Simulation summary

According to GGA-PBEsol, the (010) surface of GeSiO4 [P21/c] (6.5 Å film) has an electron affinity χ of 5.47 eV. At the r2SCAN+D3(BJ) level, a two-dimensional (2D) nanosheet of 2H β-gallium monoselenide (3 ML) shows an electron affinity χ of 3.71 eV. Measurements on GaSe (phase not stated) find an electron affinity of 3.35 eV. According to rev-vdW-DF2, a sheet of Mo2Te3S [Cm] (2 layers) (remark: doubtful) has an electron affinity χ of 3.87 eV. According to HSE06@PBE, a (110)-oriented surface of cubic aluminium nitride (AlN) [F-43m, no. 216] (7.8-Å-thick slab) has an electron affinity χ of 2.87 eV. Measurements on AlN (phase not stated) find an electron affinity of 1.9 eV (clean surface, approximate). At the GGA-PBEsol level, monoclinic InGaAl2P4(010) surface [Cm, no. 8] (4.0-Å-thick slab) shows an electron affinity χ of 3.64 eV. At the HSE level, trigonal InSc2N3(11-20) surface [P3m1, no. 156] (5.2-Å-thick slab) shows an electron affinity χ of 2.67 eV. According to HSE, a two-dimensional (2D) nanosheet of rhombohedral Sb2Se2Te [R3m, no. 160] (1L) (remark: doubtful) has an electron affinity χ of 4.07 eV. At the PBE+D3(BJ) level, a two-dimensional (2D) nanosheet of CaH4CdO4 shows an electron affinity χ of 1.73 eV. At the r2SCAN+D3(BJ) level, a two-dimensional (2D) nanosheet of triclinic SnSeS [P1, no. 1] (2 ML) (remark: doubtful) shows an electron affinity χ of 5.34 eV. According to DFT-LDA, the (10-10) surface of InAlO3 [P63/mmc] (5.6 Å film) has an electron affinity χ of 4.92 eV. According to GGA-PBEsol, trigonal MgBeO2(11-20) surface [P3m1, no. 156] (13.5-Å-thick slab) has an electron affinity χ of 1.73 eV. At the GGA-PBEsol level, a (100)-oriented surface of tetragonal lanthanum silver oxysulfide (LaAgOS) [P4/nmm, no. 129] (4.1-Å-thick slab) shows an electron affinity χ of 3.11 eV. According to GGA-PBEsol, trigonal Ge2SiC(11-20) surface [P3m1, no. 156] (3.5-Å-thick slab) has an electron affinity χ of 4.41 eV. According to GGA-PBEsol, the (11-20) surface of GaBN2 [R3m] (5.8 Å film) has an electron affinity χ of 3.29 eV. According to GGA-PBE, trigonal InGa2AsSb2(11-20) surface [P3m1, no. 156] (8.8-Å-thick slab) has an electron affinity χ of 3.95 eV. At the GGA-PBE level, a two-dimensional (2D) nanosheet of Bi4Te3S3 shows an electron affinity χ of 5.06 eV. According to HSE03, a sheet of Al4InGaSe6 (remark: doubtful) has an electron affinity χ of 3.72 eV. According to MS2, the (110) surface of Cs2GeF6 [Fm-3m] (9.7 Å film) has an electron affinity χ of 1.91 eV. According to HSE06@PBE, a sheet of monoclinic GeAs [C2/m] (1 layer) has an electron affinity χ of 3.40 eV. At the HSE06@PBE level, rhombohedral PbCdSTe(11-20) surface [R3m, no. 160] (4.3-Å-thick slab) shows an electron affinity χ of 2.89 eV. At the GGA-PBEsol level, rhombohedral Al2AsSb(11-20) surface [R3m, no. 160] (4.2-Å-thick slab) shows an electron affinity χ of 3.78 eV. According to HSE, trigonal TiSiC2(11-20) surface [P3m1, no. 156] (4.8-Å-thick slab) has an electron affinity χ of 3.95 eV. At the DFT-LDA level, a sheet of alpha-PbO [P4/nmm] (3 layers) shows an electron affinity χ of 2.83 eV. According to AM05, a two-dimensional (2D) nanosheet of rhombohedral GeSb2STe3 [R3m, no. 160] (1L) (remark: doubtful) has an electron affinity χ of 4.19 eV.